DFT results

We ran HSE06 on the YFe2GeP(1 0 0) surface [No. 107] (film thickness 3.9 Å) and found that its net spin moment is 0.99 μ_B/atom. We ran r²SCAN on MnPtAl [P63/mmc] and found that its net spin moment is 1.31 μ_B/atom. We ran r²SCAN on Ni3Co [No. 194] and found that its net spin moment is 1.05 μ_B/atom. Experimentally, Co0.25Ni0.75 (alloy, fcc, Fm-3m) has a saturation moment per atom of 0.876 μB (298 K). When DyCd [No. 221] is calculated with PBEsol+SOC, the net spin moment is 2.29 μ_B/atom. When the NdRh2Ge2(1 0 0) surface [No. 139] (film thickness 6.2 Å) is calculated with PBEsol, the net spin moment is 0.71 μ_B/atom. We ran HISS on the Nb8Co(1 0 0) surface [No. 139] (film thickness 9.6 Å) and found that its net spin moment is 0.27 μ_B/atom. We ran LDA on the Hf4CoAg(1 1 0) surface [No. 123] (film thickness 8.9 Å) and found that its net spin moment is 0.00 μ_B/atom. When the Ca2CoTeO6(0 1 0) surface [No. 14] (film thickness 11.2 Å) is calculated with PBEsol, the net spin moment is 0.40 μ_B/atom.